DFT results

* ordered Hf0.5Ti4.5Ge3 [P312], point defect Al_Ge, 1 in every 12 substituted: SOGGA density of states within about 0.4 eV of the Fermi level 0.761 states/eV per atom